DFT results

CaYCuS3 in Pnma by DFT-r2SCAN → electron mass (along b) 0.40 m_e, electron mass (along a) 1.1 m_e, electron mass (along c) 1.2 m_e